Simulation summary

Ti3Mo2Si3 (P63/mcm)
functional: r2SCAN
density: 5.79 g/cm³
energy above competing phases: 39 meV/atom
cohesive energy: 5.59 eV/atom
states at Fermi level: 0.43 per eV per atom

zirconium silicon sulfide (P4/nmm)
functional: PBE
density: 4.89 g/cm³
cohesive energy: 5.84 eV/atom
states at Fermi level: 0.14 per eV per atom
experiment: density 4.96 g/cm³ (tetragonal, calculated from X-ray cell)

Ge(SeO3)2 (P21/c)
functional: r2SCAN
density: 4.26 g/cm³
energy above competing phases: -48 meV/atom
cohesive energy: 4.01 eV/atom
experiment: density 4.336 g/cm³ (α, monoclinic, single crystal, X-ray density from lattice parameters)

Cs$_2$Co$_2$O$_5$ (cesium cobalt oxide) (I2$_1$3)
functional: r²SCAN+U
density: 4.27 g/cm³
energy above competing phases: 106 meV/atom

solid hydrogen peroxide (H$_2$O$_2$)
functional: r2SCAN
density: 1.86 g/cm³
energy above competing phases: 272 meV/atom
cohesive energy: 3.11 eV/atom
experiment: density 1.6434 g/cm³ (solid, 268.7 K), cohesive energy 2.9044 eV per atom (tetragonal, 0 K)

Mn$_2$Pd$_4$InSb (manganese palladium indium antimonide) (P4/mmm)
functional: r2SCAN
density: 9.78 g/cm³
energy above competing phases: 22 meV/atom
cohesive energy: 3.98 eV/atom
states at Fermi level: 0.38 per eV per atom

AuCu3-type YSn$_3$ (Pm$\bar{3}$m)
functional: r2SCAN
density: 7.14 g/cm³
cohesive energy: 3.87 eV/atom
states at Fermi level: 0.602 per eV per atom

Ti$_2$CO (P6$_3$/mmc)
functional: r2SCAN
density: 5.11 g/cm³
energy above competing phases: -47 meV/atom
cohesive energy: 6.90 eV/atom
states at Fermi level: 0.33 per eV per atom

Dy$_2$SbO$_2$ (I4/mmm)
functional: r2SCAN
density: 8.17 g/cm³
energy above competing phases: -40 meV/atom
states at Fermi level: 0.12 per eV per atom

intermetallic Mn$_2$Ir$_4$ZnGa (R$\bar{3}$m)
functional: r2SCAN
density: 15.33 g/cm³
energy above competing phases: 9 meV/atom
cohesive energy: 5.34 eV/atom
states at Fermi level: 0.47 per eV per atom

pyrite-type platinum diarsenide
functional: PBE
density: 10.31 g/cm³
energy above competing phases: -351 meV/atom
cohesive energy: 4.34 eV/atom
experiment: density 10.79 g/cm³ (300 K)

WMn2Co4Ga (P4/mmm)
functional: r2SCAN
density: 10.22 g/cm³
cohesive energy: 4.69 eV/atom
states at Fermi level: 0.34 per eV per atom

olivine-type lithium cobalt phosphate
functional: r²SCAN+U
density: 3.77 g/cm³
energy above competing phases: -5 meV/atom

CdFeF$_5$ (cadmium iron fluoride) (Immm)
functional: r²SCAN+U
density: 4.30 g/cm³
energy above competing phases: 41 meV/atom

BaSrTe2 (Fm-3m)
functional: PBE
density: 5.52 g/cm³
energy above competing phases: 207 meV/atom
cohesive energy: 3.66 eV/atom

Na$_2$B$_3$ (sodium boride) (I4/mmm)
functional: r²SCAN+rVV10
density: 2.18 g/cm³
energy above competing phases: 154 meV/atom
cohesive energy: 4.16 eV/atom